Relaxed structures from a DFT study of interstitial N at the C core of the basal 30° Shockley partial in SiC (P63mc)

They can include metastable forms and reference structures, such as a clean host or a free molecule. Learned potentials proposed many of the starting structures, and made any amorphous part.

The defect in the dipole's cell (C448NSi448, charge -1), relaxed in r2SCAN:
897
Lattice="19.1785 -20.1684 -0.681 18.2296 20.1684 0.7312 0 0 12.3107" pbc="T T T"
Si 20.82 -2.2 0.131
C 15.427 -0.335 0.051
C 17.266 -17.958 0.194
Si 20.832 -17.333 0.197
C 20.898 -5.355 0.241
Si 19.106 -4.73 0.227
C 13.755 -2.874 0.249
C 19.056 -2.835 0.155
C 24.433 -2.802 0.184
Si 15.498 -2.222 0.176
Si 26.209 -2.139 0.197
Si 11.806 0.246 0.181
C 15.55 -15.436 0.287
C 20.884 -15.442 0.251
Si 19.112 -14.81 0.261
C 19.139 -12.914 0.291
C 24.498 -12.924 0.316
Si 15.584 -12.29 0.324
Si 20.925 -12.291 0.292
C 15.593 -10.407 0.322
C 20.932 -10.399 0.303
Si 17.369 -9.773 0.301
Si 22.714 -9.764 0.324
C 17.364 -7.882 0.282
C 22.706 -7.862 0.318
Si 15.584 -7.263 0.297
Si 20.919 -7.245 0.283
C 15.568 -5.381 0.266
Si 13.787 -4.76 0.303
Si 24.473 -4.698 0.278
C 13.805 -12.906 0.365
C 10.256 -10.395 0.429
C 26.287 -10.405 0.386
Si 12.037 -9.777 0.374
C 12.033 -7.899 0.355
Si 10.251 -7.294 0.411
Si 26.285 -7.214 0.393
C 10.245 -5.43 0.42
C 26.281 -5.301 0.359
Si 28.071 -9.771 0.452
C 28.066 -7.856 0.478
Si 8.475 -4.796 0.513
Si 29.895 -4.701 0.545
Si 10.232 -2.326 0.524
C 31.672 -5.351 0.598
C 8.472 -2.924 0.581
C 29.939 -2.803 0.605
C 3.211 -2.847 0.667
Si 4.99 -2.222 0.654
Si 31.753 -2.193 0.691
C 5.054 -0.328 0.738
C 31.879 -0.298 0.838
Si 3.313 0.311 0.769
Si 8.58 0.256 0.793
Si 35.418 0.32 0.841
Si 30.142 0.343 0.911
C 3.419 2.203 0.874
Si 7.032 2.799 0.948
C 8.809 2.135 1.01
C 30.202 2.241 1.026
Si 33.738 2.844 0.963
C 7.08 4.694 1
Si 5.299 5.341 0.968
Si 7.112 7.857 1.042
C 10.218 -0.511 1.067
Si 28.48 2.97 1.143
Si 10.701 5.292 1.119
Si 32.016 5.373 1.07
C 10.692 7.211 1.124
C 28.49 4.825 1.164
Si 26.71 5.418 1.241
C 26.708 7.294 1.233
Si 12.474 7.852 1.208
Si 28.487 7.903 1.174
C 12.465 9.754 1.218
Si 24.926 10.396 1.23
C 24.926 12.275 1.227
Si 12.472 12.921 1.25
C 25.001 2.251 1.316
Si 12.538 2.792 1.343
C 12.506 4.689 1.253
C 23.184 4.751 1.323
Si 16.079 5.348 1.328
Si 21.405 5.371 1.343
C 16.054 7.246 1.285
C 21.384 7.263 1.311
Si 17.828 7.875 1.306
Si 23.153 7.895 1.286
C 17.818 9.765 1.294
C 23.149 9.773 1.268
Si 14.248 10.389 1.263
Si 19.596 10.398 1.295
C 14.253 12.29 1.284
C 19.602 12.291 1.303
Si 17.827 12.914 1.311
Si 23.157 12.906 1.272
C 17.851 14.803 1.343
C 23.17 14.787 1.303
Si 16.08 15.437 1.341
Si 21.407 15.43 1.34
Si 25.075 0.351 1.437
C 14.364 2.19 1.413
C 19.712 2.214 1.427
Si 17.922 2.835 1.425
Si 23.225 2.863 1.371
C 17.869 4.725 1.359
C 16.129 17.332 1.403
Si 17.919 17.963 1.421
C 23.347 -0.299 1.525
Si 19.809 0.319 1.532
C 17.996 19.858 1.5
C 12.854 -0.372 1.648
C 18.061 -0.322 1.57
Si 14.545 0.293 1.57
C 19.926 -17.96 1.722
Si 18.164 -17.33 1.741
C 16.395 -2.847 1.725
C 21.733 -2.824 1.693
Si 18.151 -2.21 1.681
Si 23.502 -2.183 1.688
C 18.213 -15.44 1.795
Si 16.445 -14.806 1.825
Si 21.788 -14.813 1.8
C 21.816 -12.914 1.83
Si 18.251 -12.291 1.835
C 18.259 -10.403 1.84
Si 20.038 -9.769 1.839
C 14.707 -7.898 1.845
C 20.031 -7.873 1.824
Si 18.247 -7.254 1.815
C 18.227 -5.367 1.778
C 23.583 -5.336 1.819
Si 16.441 -4.74 1.789
Si 21.783 -4.719 1.774
C 27.207 -2.723 1.816
Si 12.879 -2.265 1.792
C 16.469 -12.913 1.855
Si 12.923 -12.277 1.915
Si 23.606 -12.296 1.853
C 12.928 -10.401 1.907
C 23.609 -10.397 1.87
Si 14.707 -9.779 1.867
Si 25.394 -9.762 1.915
C 25.388 -7.849 1.921
Si 12.93 -7.29 1.881
Si 23.598 -7.232 1.861
C 12.93 -5.426 1.863
Si 11.155 -4.843 1.94
Si 27.191 -4.656 1.904
C 11.172 -3.015 1.942
Si 9.364 -9.775 1.977
C 9.362 -7.9 1.964
Si 7.586 -7.28 2.028
Si 28.965 -7.226 2.035
C 7.587 -5.41 2.054
C 28.975 -5.319 2.052
Si 5.827 -4.757 2.112
Si 7.602 -2.253 2.135
Si 29.051 -2.161 2.145
Si 32.581 -4.724 2.162
C 5.839 -2.872 2.174
C 32.63 -2.826 2.23
Si 2.347 -2.209 2.222
C 7.609 -0.362 2.245
Si 34.429 -2.202 2.269
C 2.419 -0.314 2.299
Si 0.666 0.317 2.32
Si 5.921 0.298 2.306
Si 27.636 0.549 2.348
C 34.517 -0.307 2.368
Si 32.76 0.328 2.404
Si 4.33 2.829 2.436
C 29.274 -0.295 2.456
C 6.095 2.186 2.451
C 32.843 2.218 2.497
C 4.385 4.72 2.49
Si 9.799 2.731 2.609
Si 31.092 2.86 2.567
C 9.798 4.65 2.626
C 31.124 4.748 2.615
Si 8.004 5.305 2.561
C 8.009 7.221 2.587
C 27.621 2.367 2.706
Si 29.37 5.417 2.695
C 29.376 7.293 2.704
Si 9.794 7.846 2.654
C 9.787 9.755 2.681
Si 11.569 10.391 2.747
C 10.248 -0.52 2.837
Si 25.853 2.916 2.825
C 25.828 4.789 2.799
Si 13.396 5.326 2.801
Si 24.054 5.395 2.846
C 13.376 7.231 2.762
C 24.043 7.279 2.822
Si 15.155 7.864 2.812
Si 20.494 7.883 2.847
Si 25.817 7.902 2.779
C 15.144 9.759 2.808
C 20.486 9.769 2.832
C 25.815 9.774 2.761
Si 16.925 10.393 2.831
Si 22.262 10.401 2.812
C 11.569 12.3 2.774
C 16.931 12.29 2.845
C 22.266 12.288 2.815
Si 15.152 12.914 2.833
Si 20.495 12.914 2.843
C 11.644 2.153 2.874
C 22.361 2.228 2.93
Si 15.242 2.822 2.947
C 15.194 4.714 2.868
C 20.53 4.735 2.893
Si 18.747 5.359 2.89
C 18.722 7.254 2.851
C 15.177 14.807 2.865
C 20.515 14.8 2.875
Si 18.748 15.435 2.892
C 18.792 17.329 2.95
C 26.056 -0.249 2.991
Si 22.45 0.334 3.044
C 17.045 2.206 2.975
Si 20.58 2.846 2.951
C 15.423 -0.333 3.142
C 20.706 -0.313 3.089
Si 11.883 0.261 3.094
Si 17.162 0.31 3.097
C 19.055 -2.836 3.234
Si 20.817 -2.2 3.21
C 17.266 -17.958 3.271
Si 20.83 -17.333 3.275
C 20.883 -15.442 3.329
Si 19.111 -14.81 3.339
C 15.568 -5.38 3.345
C 20.898 -5.355 3.32
Si 19.106 -4.73 3.305
C 13.757 -2.872 3.337
C 24.449 -2.789 3.261
Si 15.501 -2.221 3.259
Si 26.237 -2.119 3.281
C 15.551 -15.435 3.364
C 13.806 -12.906 3.443
C 19.139 -12.914 3.369
C 24.501 -12.927 3.393
Si 15.585 -12.289 3.403
Si 20.924 -12.291 3.37
C 15.593 -10.406 3.403
C 20.931 -10.399 3.381
Si 17.369 -9.773 3.38
Si 22.714 -9.764 3.402
C 12.033 -7.898 3.433
C 17.364 -7.882 3.361
C 22.706 -7.863 3.395
Si 15.584 -7.263 3.374
Si 20.918 -7.246 3.362
C 26.283 -5.301 3.435
Si 13.787 -4.761 3.382
Si 24.479 -4.691 3.355
Si 10.254 -2.327 3.412
C 10.256 -10.393 3.507
C 26.288 -10.404 3.463
Si 12.036 -9.777 3.454
Si 28.071 -9.771 3.53
Si 10.251 -7.291 3.494
Si 26.285 -7.213 3.47
C 10.247 -5.426 3.496
C 28.067 -7.857 3.555
Si 8.479 -4.785 3.58
Si 29.893 -4.702 3.627
C 8.486 -2.909 3.624
C 31.672 -5.352 3.677
C 3.212 -2.847 3.748
C 29.935 -2.805 3.695
Si 4.991 -2.22 3.736
Si 8.656 0.237 3.706
Si 31.748 -2.189 3.776
C 5.049 -0.328 3.831
C 31.859 -0.295 3.935
Si 3.312 0.312 3.858
Si 35.42 0.32 3.917
Si 30.102 0.351 4.007
C 3.415 2.203 3.953
Si 7.049 2.781 4.02
Si 33.738 2.845 4.04
Si 5.304 5.335 4.045
C 8.846 2.111 4.066
C 30.204 2.239 4.111
C 7.09 4.684 4.076
Si 32.017 5.373 4.148
Si 7.113 7.857 4.12
Si 28.475 2.926 4.23
C 28.486 4.801 4.246
Si 10.701 5.296 4.2
C 10.692 7.213 4.202
C 12.504 4.689 4.333
Si 26.712 5.413 4.32
C 26.709 7.292 4.311
Si 12.474 7.851 4.285
Si 28.487 7.905 4.251
C 12.465 9.754 4.295
C 23.149 9.773 4.345
Si 14.248 10.388 4.341
Si 24.926 10.397 4.308
C 24.927 12.276 4.305
Si 12.472 12.921 4.328
C 25 2.26 4.39
Si 12.534 2.791 4.426
Si 23.226 2.864 4.447
C 17.868 4.725 4.436
C 23.183 4.752 4.4
Si 16.077 5.347 4.406
Si 21.405 5.371 4.42
C 16.053 7.246 4.363
C 21.384 7.263 4.388
Si 17.828 7.874 4.383
Si 23.153 7.895 4.363
C 17.818 9.764 4.372
Si 19.596 10.397 4.372
C 14.253 12.29 4.362
C 19.602 12.29 4.381
Si 17.827 12.914 4.389
Si 23.157 12.907 4.351
C 17.851 14.803 4.421
C 23.17 14.788 4.383
Si 16.08 15.437 4.419
Si 21.408 15.43 4.419
Si 25.114 0.368 4.498
C 14.355 2.191 4.492
C 19.711 2.215 4.505
Si 17.92 2.835 4.503
C 16.13 17.332 4.48
Si 17.92 17.963 4.499
C 23.365 -0.29 4.587
Si 14.489 0.296 4.646
Si 19.808 0.319 4.612
C 17.997 19.858 4.577
C 12.737 -0.356 4.694
C 18.064 -0.322 4.651
C 19.926 -17.96 4.801
Si 18.164 -17.33 4.819
C 16.396 -2.847 4.806
C 21.735 -2.821 4.769
Si 18.151 -2.21 4.761
Si 23.506 -2.176 4.761
C 18.213 -15.44 4.873
Si 16.445 -14.807 4.903
Si 21.791 -14.816 4.877
C 16.469 -12.914 4.934
C 21.817 -12.916 4.907
Si 18.251 -12.291 4.913
Si 23.606 -12.295 4.93
C 18.259 -10.403 4.918
C 23.609 -10.396 4.947
Si 14.703 -9.773 4.944
Si 20.038 -9.769 4.916
C 14.697 -7.885 4.923
C 20.03 -7.873 4.902
Si 18.247 -7.253 4.893
Si 23.598 -7.232 4.937
C 12.903 -5.391 4.939
C 18.226 -5.366 4.856
C 23.583 -5.336 4.893
Si 16.44 -4.739 4.868
Si 21.784 -4.718 4.851
C 27.198 -2.733 4.897
Si 12.842 -2.24 4.862
Si 12.924 -12.275 4.992
C 12.928 -10.399 4.985
Si 25.394 -9.762 4.992
C 9.362 -7.9 5.043
C 25.388 -7.848 4.998
Si 12.916 -7.27 4.959
Si 11.124 -4.773 5.008
Si 27.189 -4.66 4.983
C 11.092 -2.874 4.995
Si 9.364 -9.775 5.055
Si 7.588 -7.277 5.103
Si 28.965 -7.228 5.113
C 7.594 -5.405 5.127
C 28.973 -5.323 5.131
Si 5.836 -4.75 5.187
Si 32.583 -4.725 5.239
C 5.867 -2.862 5.246
Si 7.652 -2.241 5.204
Si 29.022 -2.15 5.224
C 32.636 -2.829 5.305
Si 2.347 -2.209 5.3
Si 34.433 -2.202 5.346
C 7.766 -0.36 5.284
C 2.414 -0.315 5.38
C 34.526 -0.308 5.444
Si 0.664 0.317 5.4
Si 6.012 0.286 5.357
C 29.161 -0.264 5.517
Si 32.773 0.329 5.473
C 6.109 2.178 5.519
Si 4.338 2.819 5.508
C 32.847 2.219 5.575
Si 31.096 2.862 5.641
C 4.389 4.715 5.567
Si 8.004 5.305 5.64
Si 9.784 2.725 5.687
C 9.798 4.65 5.701
C 31.126 4.75 5.692
C 8.008 7.221 5.664
Si 9.794 7.846 5.732
C 27.592 2.371 5.779
Si 29.371 5.42 5.764
C 13.376 7.232 5.839
C 29.377 7.295 5.779
C 9.787 9.755 5.759
C 25.815 9.774 5.838
Si 11.569 10.39 5.825
Si 25.838 2.927 5.9
C 15.193 4.713 5.945
C 25.822 4.796 5.878
Si 13.394 5.327 5.88
Si 24.051 5.399 5.923
C 18.722 7.254 5.929
C 24.042 7.282 5.9
Si 15.154 7.864 5.89
Si 20.493 7.883 5.925
Si 25.817 7.902 5.855
C 15.144 9.758 5.886
C 20.486 9.768 5.91
Si 16.925 10.392 5.909
Si 22.262 10.401 5.89
C 11.569 12.299 5.852
C 16.931 12.29 5.923
C 22.266 12.288 5.893
Si 15.153 12.913 5.911
Si 20.495 12.914 5.92
C 15.178 14.806 5.942
C 25.949 -0.286 6.047
C 11.631 2.147 5.961
C 22.363 2.228 6.007
Si 15.24 2.821 6.027
Si 20.58 2.845 6.03
C 20.53 4.734 5.971
Si 18.746 5.359 5.968
C 20.515 14.8 5.953
Si 18.748 15.435 5.969
C 18.791 17.329 6.028
Si 22.459 0.334 6.115
Si 27.59 0.553 6.142
C 17.043 2.205 6.051
C 15.405 -0.332 6.204
C 20.711 -0.313 6.167
Si 11.865 0.257 6.228
Si 17.149 0.309 6.165
C 17.267 -17.958 6.35
C 19.054 -2.834 6.313
C 24.433 -2.802 6.34
Si 15.487 -2.219 6.331
Si 20.818 -2.2 6.288
Si 20.835 -17.335 6.351
C 15.551 -15.436 6.442
C 20.885 -15.443 6.406
Si 19.113 -14.81 6.416
C 19.14 -12.914 6.447
Si 20.925 -12.291 6.448
C 17.361 -7.88 6.438
Si 20.918 -7.245 6.439
C 15.561 -5.376 6.421
C 20.897 -5.354 6.397
Si 19.105 -4.729 6.384
Si 24.474 -4.698 6.433
C 13.737 -2.864 6.403
Si 26.209 -2.139 6.352
C 13.805 -12.905 6.521
C 24.497 -12.922 6.471
Si 15.584 -12.288 6.48
C 15.592 -10.405 6.478
C 20.932 -10.399 6.458
C 26.287 -10.404 6.541
Si 12.036 -9.773 6.53
Si 17.368 -9.772 6.457
Si 22.714 -9.764 6.48
C 12.033 -7.892 6.51
C 22.706 -7.862 6.473
Si 15.581 -7.259 6.452
Si 26.285 -7.214 6.548
C 26.281 -5.301 6.514
Si 13.778 -4.752 6.458
C 10.257 -10.392 6.585
Si 28.071 -9.771 6.608
C 28.066 -7.857 6.634
Si 10.253 -7.28 6.566
C 10.249 -5.409 6.569
Si 10.24 -2.341 6.605
Si 8.473 -4.786 6.664
Si 29.895 -4.701 6.7
C 8.474 -2.92 6.723
C 10.285 -0.52 6.741
C 31.672 -5.352 6.754
C 3.219 -2.846 6.821
C 29.939 -2.803 6.76
Si 5.003 -2.222 6.805
Si 31.753 -2.193 6.847
C 5.082 -0.329 6.883
Si 3.332 0.31 6.921
Si 8.662 0.287 6.94
C 31.879 -0.298 6.994
Si 35.419 0.32 6.998
C 3.424 2.201 7.028
Si 30.142 0.343 7.067
C 8.794 2.178 7.132
Si 7.032 2.807 7.087
Si 33.738 2.844 7.119
Si 5.299 5.343 7.122
C 30.202 2.241 7.182
C 7.076 4.702 7.154
Si 32.017 5.374 7.226
Si 7.112 7.857 7.198
Si 28.48 2.97 7.298
C 28.49 4.825 7.319
Si 10.697 5.289 7.281
C 10.69 7.21 7.28
Si 28.488 7.904 7.329
C 12.505 4.691 7.411
Si 26.71 5.419 7.397
C 16.053 7.245 7.44
C 26.709 7.296 7.389
Si 12.472 7.849 7.363
Si 23.154 7.895 7.441
C 12.465 9.753 7.373
C 17.818 9.764 7.45
C 23.149 9.774 7.423
Si 14.248 10.388 7.419
Si 24.926 10.398 7.384
C 14.253 12.29 7.439
C 24.928 12.277 7.38
Si 12.472 12.921 7.405
Si 23.158 12.908 7.427
C 25 2.251 7.471
Si 12.536 2.794 7.512
Si 23.225 2.863 7.527
C 17.866 4.724 7.514
C 23.184 4.751 7.478
Si 16.075 5.346 7.484
Si 21.405 5.371 7.498
C 21.385 7.263 7.466
Si 17.827 7.874 7.461
Si 19.596 10.397 7.45
C 19.602 12.291 7.459
Si 17.827 12.914 7.467
C 17.851 14.803 7.499
C 23.173 14.789 7.457
Si 16.08 15.437 7.497
Si 21.411 15.431 7.495
Si 25.075 0.351 7.592
C 14.361 2.191 7.57
C 19.708 2.214 7.583
Si 17.917 2.833 7.581
C 16.13 17.332 7.559
Si 17.921 17.963 7.577
C 18.048 -0.321 7.727
C 23.347 -0.299 7.681
Si 14.514 0.294 7.738
Si 19.801 0.318 7.688
C 17.998 19.858 7.658
C 21.733 -2.824 7.848
Si 18.142 -2.209 7.837
Si 23.502 -2.183 7.843
C 12.816 -0.358 7.798
C 19.931 -17.961 7.878
Si 18.167 -17.331 7.896
C 18.222 -5.364 7.933
Si 16.434 -4.735 7.945
Si 21.783 -4.719 7.929
C 16.384 -2.843 7.882
C 18.214 -15.441 7.95
Si 16.446 -14.806 7.98
Si 21.79 -14.814 7.955
C 16.47 -12.913 8.01
C 21.816 -12.915 7.985
Si 18.251 -12.29 7.99
Si 23.605 -12.295 8.008
C 18.259 -10.402 7.995
C 23.609 -10.396 8.026
Si 14.705 -9.774 8.022
Si 20.038 -9.768 7.994
C 14.701 -7.89 8.001
C 20.029 -7.872 7.979
Si 12.924 -7.276 8.038
Si 18.245 -7.252 7.971
Si 23.598 -7.232 8.017
C 12.916 -5.405 8.02
C 23.583 -5.336 7.974
C 27.207 -2.723 7.972
Si 12.856 -2.235 7.951
Si 12.923 -12.275 8.07
C 12.928 -10.398 8.062
Si 9.366 -9.77 8.132
Si 25.394 -9.762 8.07
C 9.365 -7.892 8.119
C 25.388 -7.849 8.076
Si 11.141 -4.807 8.099
Si 27.191 -4.656 8.06
C 11.135 -2.956 8.107
N 10.251 0.123 8.117
Si 7.587 -7.28 8.181
Si 28.965 -7.226 8.19
C 7.589 -5.412 8.207
C 28.975 -5.319 8.208
Si 5.831 -4.755 8.266
Si 32.581 -4.724 8.317
C 5.85 -2.871 8.327
Si 7.621 -2.248 8.291
Si 29.051 -2.161 8.3
C 32.63 -2.826 8.385
Si 2.354 -2.209 8.376
Si 34.43 -2.202 8.424
C 7.663 -0.364 8.406
Si 5.963 0.293 8.449
C 2.433 -0.315 8.453
C 34.516 -0.307 8.523
Si 0.674 0.316 8.475
Si 27.636 0.549 8.503
C 29.274 -0.295 8.611
Si 32.76 0.328 8.559
C 6.104 2.186 8.599
Si 4.337 2.825 8.588
C 4.386 4.719 8.645
C 32.843 2.218 8.652
Si 9.795 2.7 8.749
Si 31.092 2.86 8.723
Si 8.005 5.304 8.716
C 8.007 7.221 8.742
C 9.793 4.644 8.786
C 31.124 4.748 8.771
Si 9.793 7.845 8.81
C 9.787 9.754 8.836
C 27.621 2.367 8.861
Si 29.37 5.417 8.85
C 13.375 7.231 8.919
C 29.377 7.294 8.86
Si 25.818 7.904 8.934
C 25.816 9.777 8.916
Si 11.569 10.39 8.903
C 11.569 12.3 8.929
Si 25.853 2.916 8.98
C 15.192 4.713 9.026
C 20.529 4.735 9.048
C 25.828 4.789 8.954
Si 13.392 5.325 8.962
Si 18.746 5.359 9.045
Si 24.055 5.396 9.001
C 18.722 7.254 9.006
C 24.044 7.28 8.977
Si 15.153 7.864 8.968
Si 20.493 7.883 9.002
C 15.144 9.758 8.964
C 20.486 9.769 8.987
Si 16.925 10.393 8.986
Si 22.262 10.402 8.967
C 16.931 12.29 9
C 22.268 12.289 8.97
Si 15.152 12.914 8.988
Si 20.496 12.914 8.998
C 15.177 14.806 9.02
C 20.517 14.801 9.029
Si 18.75 15.435 9.047
C 26.056 -0.249 9.146
C 11.655 2.198 9.065
C 17.041 2.206 9.133
C 22.359 2.228 9.084
Si 15.236 2.819 9.108
Si 20.579 2.846 9.106
C 18.796 17.33 9.105
C 20.704 -0.313 9.242
Si 11.792 0.299 9.244
Si 22.448 0.333 9.198
C 15.398 -0.33 9.309
Si 17.145 0.31 9.257
C 17.267 -17.958 9.425
Si 20.834 -17.335 9.43
C 19.052 -2.836 9.388
C 24.45 -2.789 9.416
Si 15.485 -2.216 9.419
Si 20.815 -2.2 9.364
Si 26.237 -2.119 9.436
C 15.551 -15.436 9.519
C 20.885 -15.443 9.484
Si 19.112 -14.81 9.494
C 19.139 -12.914 9.525
C 24.499 -12.926 9.549
Si 20.925 -12.291 9.525
C 20.931 -10.399 9.536
Si 17.368 -9.772 9.535
C 17.361 -7.88 9.516
Si 15.58 -7.259 9.53
Si 20.918 -7.245 9.517
C 15.56 -5.375 9.501
C 20.897 -5.355 9.475
Si 13.777 -4.748 9.541
Si 19.104 -4.729 9.46
Si 24.48 -4.691 9.51
C 13.736 -2.86 9.498
C 10.191 -0.543 9.486
C 13.806 -12.905 9.597
Si 15.584 -12.288 9.558
C 15.592 -10.405 9.557
C 26.287 -10.404 9.619
Si 12.036 -9.773 9.609
Si 22.713 -9.764 9.557
C 12.033 -7.893 9.589
C 22.705 -7.863 9.551
Si 26.285 -7.214 9.625
C 26.283 -5.301 9.59
C 10.257 -10.392 9.661
Si 28.071 -9.771 9.685
C 28.067 -7.856 9.711
Si 10.253 -7.282 9.651
C 10.248 -5.411 9.66
Si 8.469 -4.794 9.741
Si 10.232 -2.352 9.651
C 31.672 -5.352 9.832
Si 29.893 -4.702 9.783
C 8.466 -2.932 9.796
C 3.218 -2.846 9.903
C 29.935 -2.805 9.85
Si 5.001 -2.222 9.889
Si 31.747 -2.189 9.931
C 5.074 -0.327 9.986
Si 8.606 0.239 9.971
Si 3.327 0.31 10.012
C 31.859 -0.295 10.09
Si 35.421 0.32 10.071
C 3.422 2.202 10.108
Si 30.102 0.351 10.162
C 8.827 2.114 10.229
Si 7.044 2.789 10.171
Si 33.739 2.845 10.195
C 7.084 4.688 10.232
Si 5.302 5.337 10.199
C 30.204 2.239 10.266
Si 32.018 5.373 10.303
Si 7.112 7.857 10.275
Si 28.474 2.926 10.385
C 28.486 4.801 10.401
Si 10.697 5.289 10.354
C 10.69 7.211 10.359
Si 12.472 7.85 10.441
Si 28.487 7.906 10.406
C 25 2.26 10.545
C 12.505 4.698 10.502
Si 26.712 5.414 10.475
C 16.054 7.246 10.518
C 21.384 7.263 10.543
C 26.709 7.293 10.466
Si 17.828 7.874 10.538
Si 23.153 7.895 10.518
C 12.465 9.754 10.451
C 17.818 9.764 10.527
C 23.149 9.774 10.5
Si 14.248 10.388 10.496
Si 19.596 10.398 10.527
Si 24.926 10.398 10.463
C 14.253 12.29 10.517
C 19.603 12.291 10.536
C 24.927 12.276 10.459
Si 12.472 12.921 10.483
Si 17.827 12.914 10.544
Si 23.158 12.907 10.506
C 23.172 14.788 10.538
Si 12.535 2.797 10.595
Si 23.225 2.864 10.601
C 17.868 4.725 10.591
C 23.183 4.752 10.554
Si 16.077 5.348 10.561
Si 21.405 5.371 10.575
C 17.851 14.803 10.575
Si 16.081 15.437 10.574
Si 21.41 15.431 10.574
C 16.131 17.332 10.635
C 23.365 -0.29 10.74
Si 25.114 0.368 10.652
C 14.354 2.192 10.658
C 19.711 2.215 10.66
Si 17.92 2.835 10.658
Si 17.921 17.963 10.652
C 18 19.858 10.73
C 18.063 -0.323 10.803
Si 14.461 0.294 10.832
Si 19.807 0.319 10.765
C 21.735 -2.821 10.922
Si 18.15 -2.21 10.914
Si 23.506 -2.176 10.915
C 12.714 -0.349 10.92
C 19.927 -17.96 10.955
Si 18.164 -17.33 10.974
C 18.213 -15.44 11.028
Si 21.79 -14.815 11.033
Si 18.247 -7.253 11.048
C 18.226 -5.366 11.011
C 23.583 -5.336 11.048
Si 16.44 -4.738 11.021
Si 21.784 -4.718 11.005
C 16.395 -2.848 10.958
Si 12.836 -2.22 11.038
Si 16.445 -14.807 11.058
C 16.47 -12.914 11.088
C 21.817 -12.916 11.063
Si 12.924 -12.276 11.146
Si 18.251 -12.291 11.068
Si 23.606 -12.295 11.085
C 12.928 -10.4 11.139
C 18.259 -10.403 11.072
C 23.609 -10.397 11.103
Si 14.703 -9.773 11.099
Si 20.038 -9.769 11.071
Si 25.394 -9.762 11.148
C 14.697 -7.885 11.079
C 20.03 -7.873 11.057
Si 12.916 -7.27 11.115
Si 23.598 -7.232 11.092
C 12.901 -5.391 11.099
Si 27.189 -4.66 11.138
C 27.198 -2.733 11.053
Si 9.364 -9.776 11.209
C 9.361 -7.902 11.196
C 25.388 -7.848 11.154
Si 11.123 -4.773 11.191
C 11.088 -2.876 11.216
Si 7.587 -7.282 11.261
Si 28.965 -7.228 11.268
C 7.591 -5.412 11.289
C 28.973 -5.323 11.286
Si 5.833 -4.754 11.346
Si 32.583 -4.725 11.394
C 5.861 -2.864 11.41
Si 7.644 -2.263 11.374
Si 29.022 -2.15 11.379
C 32.636 -2.829 11.46
Si 2.346 -2.209 11.453
Si 34.433 -2.202 11.5
C 7.742 -0.371 11.508
C 2.415 -0.314 11.53
Si 5.988 0.288 11.542
C 34.526 -0.307 11.597
Si 0.664 0.317 11.552
Si 32.773 0.329 11.628
C 29.161 -0.264 11.672
C 6.111 2.178 11.682
C 32.847 2.219 11.729
Si 4.338 2.821 11.667
C 4.389 4.715 11.723
Si 9.778 2.72 11.849
Si 31.096 2.862 11.796
C 31.126 4.75 11.847
Si 8.001 5.305 11.794
C 8.007 7.221 11.82
C 27.592 2.371 11.934
C 9.791 4.644 11.861
Si 29.371 5.42 11.919
C 29.377 7.295 11.934
Si 9.793 7.846 11.887
C 9.787 9.755 11.914
C 25.822 4.796 12.033
Si 13.398 5.334 12.036
C 13.379 7.236 11.998
Si 15.155 7.866 12.046
Si 25.817 7.901 12.011
C 15.145 9.76 12.041
C 25.815 9.774 11.993
Si 11.569 10.39 11.98
Si 22.262 10.4 12.045
C 11.569 12.299 12.007
C 22.266 12.288 12.048
C 11.61 2.136 12.128
Si 25.838 2.927 12.055
C 15.196 4.716 12.102
C 20.531 4.734 12.126
Si 18.747 5.359 12.122
Si 24.051 5.398 12.078
C 18.722 7.254 12.084
C 24.042 7.282 12.055
Si 20.494 7.883 12.08
C 20.486 9.769 12.065
Si 16.926 10.393 12.064
C 16.932 12.29 12.078
Si 15.153 12.913 12.066
Si 20.495 12.914 12.075
C 15.178 14.806 12.097
C 20.515 14.8 12.107
Si 18.748 15.435 12.124
C 25.949 -0.286 12.201
C 17.048 2.206 12.208
C 22.364 2.228 12.162
Si 15.245 2.823 12.18
Si 20.582 2.845 12.184
C 18.791 17.329 12.182
C 20.713 -0.312 12.319
Si 17.161 0.31 12.32
Si 22.461 0.334 12.269
Si 27.59 0.553 12.297
